| Formula | Symmetry | System | Method | FWHM at 300 K of the luminescence from electron capture by a centre of charge 0 [eV] |
|---|---|---|---|---|
| ScInF4 (scandium indium fluoride) | C2/c | O replacing F, frac. coords [0.21, 0.46, 0.69], Wyckoff symbol 8f | r2SCAN with HSE06 band edges | 0.68 |